{"formula": "Si(001)-2×1 with adsorbed H on all spectator sites", "case": "band of the rock of SbH2 bonded to Ge (one mode per cell) at the reacting site after the step SbH3(g) → SbH2* + H* (at the two atoms of one dimer (bare Ge and bare Ge)), computational cell 2.4 nm² in area", "xc": "r2SCAN+rVV10", "remark": "not checked against measurements; this method's intensities are noisy on Si and Ge, and weak ones by twofold or more; the product may have lower forms", "IR band intensity per simulation cell (electric field along the surface normal) [km/mol]": 2.5}
{"formula": "Si₀.₅Ge₀.₅(100)-(2×1) at 1 ML H coverage (one H on each dimer atom)", "case": "band of the Si-Si stretch of Si bonded to three C and Si (mixed with the motion of the slab's own bonds; one mode per cell) at the reacting site after the step Si-H* + SiMe3(NMe2) → Si-SiMe3* + HNMe2, computational cell 1.2 nm² in area", "xc": "rev-vdW-DF2", "remark": "not checked against measurements; one random arrangement of the alloy; the product may have lower forms", "IR band intensity per simulation cell (electric field along the surface normal) [km/mol]": 0.1}
{"formula": "a-SiO₂ (4.1 OH/nm²)", "case": "band of the bend of OH bonded to Si (mixed with the Si-O stretch of OH bonded to Si; motion of the slab's own bonds; the lower in wavenumber of 2 such; one mode per cell) at the reacting site before the step O-H* + Si2Cl6 → O-Si(SiCl3)Cl2* + HCl (SiCl3 = trichlorosilyl), computational cell 1.5 nm² in area", "xc": "r2SCAN+rVV10", "remark": "not checked against measurements; one small patch, and a learned potential made the glass; less sure, as it couples to atoms that were held", "IR band intensity per simulation cell (electric field along the surface normal) [km/mol]": 20}
{"formula": "(0001)-oriented β-Si₃N₄ with 6.0 NH₂ and 6.0 NH surface species per nm²", "case": "band of the scissor of NH2 bonded to Hf and Si (mixed with the scissor of NH2 bonded to Hf; 4 modes per cell) at the reacting site after the step N-HfCl3* + NH3 → N-HfCl2(NH2)* + HCl (earlier: HfCl4 binds at N-H and loses Cl as HCl), computational cell 1.5 nm² in area", "xc": "r2SCAN+rVV10", "remark": "not checked against measurements; the product may have lower forms", "IR band intensity per simulation cell (electric field along the surface normal) [km/mol]": 35}
{"formula": "hydroxylated α-Al2O3(0001), with 15.3 bridging OH per nm²", "case": "band of the bend of OH bonded to two Al (the 2nd highest in wavenumber of 3 such; one mode per cell) at the reacting site before the step O-H* + MoOCl4 → O-MoOCl3* + HCl, 1.4 nm² cell", "xc": "r2SCAN+rVV10", "remark": "not checked against measurements; less sure, as it couples to atoms that were held", "IR band intensity per simulation cell (electric field along the surface normal) [km/mol]": 0.0}
{"formula": "Ge(100)-2×1 saturated with one OH and one H per dimer (OH groups aligned on one side of the row)", "case": "band of the O-H stretch of hydrogen-bonded OH bonded to Ge (one mode per cell) at the reacting site after the step O-H* + Hf(NMe2)4 → O-Hf(NMe2)3* + HNMe2, computational cell 1.3 nm² in area", "xc": "GGA-PBEsol", "remark": "not checked against measurements; the product may have lower forms", "IR band intensity per simulation cell (electric field along the surface normal) [km/mol]": 320}
{"formula": "saturated AlN(101̄0) with one Al–NH₂ bond per topmost Al and one N–H bond per topmost N", "case": "band of the C-H stretch of CH3 bonded to N (mixed with the antisymmetric C-H stretch of CH3 bonded to N; the 2nd highest in wavenumber of 3 such; one mode per cell) at the reacting site after the step N-H* + Hf(NMe2)4 → N-Hf(NMe2)3* + HNMe2, computational cell 0.9 nm² in area", "xc": "r2SCAN+rVV10", "remark": "not checked against measurements; noisy force constants; the product may have lower forms", "IR band intensity per simulation cell (electric field along the surface normal) [km/mol]": 76}
{"formula": "GaN(10-10), with one OH on each top Ga and one H on each top N", "case": "band of the bend of NH bonded to three Ga (the lower in wavenumber of 2 such; 2 modes per cell), 1.0 nm² cell", "xc": "rev-vdW-DF2", "remark": "not checked against measurements", "IR band intensity per simulation cell (electric field along the surface normal) [km/mol]": 0.0}